First-principles data

Task: estimate the N12 result for rhombohedral ordered Sn0.2Ge0.8Se0.8Te0.2 [R3m] (remark: doubtful: it includes the strain energy of another functional's geometry).
Answer: formation enthalpy -0.2 eV per atom

Task: estimate the PBEsol result for hexagonal yttrium disilicide (YSi2) [P6/mmm].
Answer: formation enthalpy -0.6 eV per atom

Task: estimate the LDA result for orthorhombic VMo2Si6 [C222] (remark: doubtful: it includes the strain energy of another functional's geometry).
Answer: formation enthalpy -0.6 eV per atom

Task: estimate the PET-OMat-S (machine-learned potential) result for tetragonal CuIrLi4 [I422].
Answer: formation enthalpy 0.0 eV per atom

Task: estimate the rev-vdW-DF2 result for trigonal ZnGeS2 [P3m1].
Answer: formation enthalpy -0.6 eV per atom

Task: estimate the rev-vdW-DF2 result for 3R-gallium selenide.
Answer: formation enthalpy -0.6 eV per atom
In the lab, GaSe (phase not stated) shows a formation enthalpy of -38 kcal/mol (298 K).

Task: estimate the MACE-MPA-0 (machine-learned potential) result for trigonal Sc2Te [P-3m1].
Answer: formation enthalpy -0.6 eV per atom

Q: What does r²SCAN+rVV10 give for tetragonal In2Ni4Ir2BC [I4/mmm]?
A: The formation enthalpy is -0.1 eV per atom.

Q: What does TM give for rhombohedral calcium titanate (CaTiO3) [R-3]?
A: The formation enthalpy is -3.2 eV per atom.
When CaTiO3 (β) is measured, the formation enthalpy is -3.4423 eV/atom (298 K).

Task: estimate the PET-OMAD-S (machine-learned potential) result for rhombohedral ordered GeS0.8Se0.2 [R-3m].
Answer: formation enthalpy -0.3 eV per atom

Q: What does SCAN give for hexagonal ordered Ba0.5Ca0.5Se [P63/mmc]?
A: The formation enthalpy is -2.3 eV per atom.

Task: estimate the HSE06 result for Ag2InSn [Amm2] (remark: doubtful: it includes the strain energy of another functional's geometry).
Answer: formation enthalpy 0.0 eV per atom

Task: estimate the PET-OMat-S (machine-learned potential) result for NbNiIrPt [Pmmm].
Answer: formation enthalpy -0.5 eV per atom

Q: What does PBEsol give for hexagonal ZnTi4C2P [P-6m2]?
A: The formation enthalpy is -0.8 eV per atom.

Task: estimate the r2SCAN result for CuGa3As2Se2 [P-4m2].
Answer: formation enthalpy -0.5 eV per atom

Task: estimate the TM result for tetragonal Ru2ScP2 [I4/mmm].
Answer: formation enthalpy -1.0 eV per atom

Q: What does PET-OMat-S (machine-learned potential) give for tetragonal InPdAu2 [I4/mmm]?
A: The formation enthalpy is -0.3 eV per atom.

Task: estimate the r2SCAN result for monoclinic Ca4Sr2TeSe4S [C2].
Answer: formation enthalpy -2.3 eV per atom

Q: What does r²SCAN+rVV10 give for tetragonal CuYOSe [P4/nmm]?
A: The formation enthalpy is -2.2 eV per atom.

Task: estimate the LDA result for HgZn2Se3 [Cc] (remark: doubtful: it includes the strain energy of another functional's geometry).
Answer: formation enthalpy -0.5 eV per atom

Task: estimate the PET-OMat-S (machine-learned potential) result for orthorhombic WNbSbP [Imm2].
Answer: formation enthalpy -0.2 eV per atom

Q: What does PBEsol give for orthorhombic MgCaSr2O4 [Cmmm]?
A: The formation enthalpy is -2.7 eV per atom.

Task: estimate the AM05 result for InGa2BAs4 [Pmm2] (remark: doubtful: it includes the strain energy of another functional's geometry).
Answer: formation enthalpy 0.0 eV per atom

Q: What does OFR2 give for orthorhombic GaZn2PtSr [Imm2]?
A: The formation enthalpy is -0.5 eV per atom.

Task: estimate the r2SCAN result for Pt6SnPb5 [R32].
Answer: formation enthalpy -0.4 eV per atom

Q: What does MACE-MPA-0 (machine-learned potential) give for rhombohedral V3C2 [R-3c]?
A: The formation enthalpy is -0.6 eV per atom.

Task: estimate the MACE-MPA-0 (machine-learned potential) result for rhombohedral AgV3Hf2 [R-3m].
Answer: formation enthalpy 0.1 eV per atom

Q: What does r2SCAN give for GaPOTeSe2 [P1]?
A: The formation enthalpy is -0.7 eV per atom.

Task: estimate the rSCAN result for ThCr2Si2-type Ru2BaAs2.
Answer: formation enthalpy -0.8 eV per atom

Task: estimate the r²SCAN+rVV10 result for rhombohedral Sb2S2Se [R-3m].
Answer: formation enthalpy -0.3 eV per atom

Q: What does HSE06 give for ScHf2B6 [P6/mmm] (remark: doubtful: it includes the strain energy of another functional's geometry)?
A: The formation enthalpy is -1.1 eV per atom.

Q: What does PBEsol give for orthorhombic Ga2InP2Sb [Imm2]?
A: The formation enthalpy is -0.2 eV per atom.